Computed values

Within r2SCAN ΔSCF, substitutional fluorine on the oxygen site paired with substitutional zirconium on the lanthanum site (F(O)–Zr(La)) in A-La2O3 (charge +2, on the O site with 6 La at 2.73 Å, atom: Zr with 5 O at 2.04 to 2.17 Å, part of the defect) (remark: such values missed their lab check, which had only other elements) is found to have a Zr 3d core-level binding energy shift relative to substitutional Zr on the La site in charge state +1 of 0.02 eV, an initial-state Zr 3d binding-energy shift with respect to the Zr_La defect with charge +1 of -0.07 eV and a final-state relaxation contribution to the Zr 3d BE shift (reference: Zr on the La sublattice at charge +1) of 0.09 eV.
Substitutional magnesium on the aluminum site paired with substitutional zirconium on the aluminum site (Mg(Al)–Zr(Al)) in α-Al2O3 (space group #167) (charge 0, atom: Zr with 6 O at 1.95 to 2.18 Å, part of the defect) was studied in PBEsol ΔSCF on r2SCAN geometries (remark: such values missed their lab check, which had only other elements), where its Zr 3d core-level binding energy shift relative to substitutional Zr on the Al site in charge state +1 equals -0.51 eV.
A Zr atom (bonded to 6 O at 1.94 to 2.55 Å; 2.8 Å from the defect's centre; 1.8 Å into the amorphous ZrO2 from the interface) at interstitial H (charge +1; 0.9 Å into the amorphous ZrO2 from the interface) in a stack of amorphous ZrO2 film on amorphous SiO2 was studied in PBEsol ΔSCF on HSE06 geometries (remark: atoms' shifts narrowly missed their lab check; one small model of the interface; includes a wider rearrangement of the stack), where its ΔE_B(Zr 3d) referenced to the average line position inside the a-ZrO2 layer without the defect equals 0.21 eV, its ΔE_init(Zr 3d) relative to the mean binding energy inside defect-free a-ZrO2 equals 0.07 eV and its core-hole relaxation contribution to the Zr 3d chemical shift vs. the defect-free a-ZrO2 interior average equals 0.14 eV.